Q: What does PBEsol ΔSCF on r2SCAN+rVV10 geometries give for a surface Al atom (bonded to 3 O, and to Si of the adsorbate; 0.5 Å above the adsorbate-free surface's top heavy atom) beside intact adsorbed SiH2 on bare α-Al2O3(0001) (coverage 0.73 per nm²) (remark: its lab check passed, but had no case like this; its calibration, in a metal, may not carry over; at best metastable, as a reacted form is lower)?
A: The Al 2p3/2 core ionization energy (relative to the vacuum level of the surface with no adsorbate, calibrated using one experimental peak) is 78.20 eV.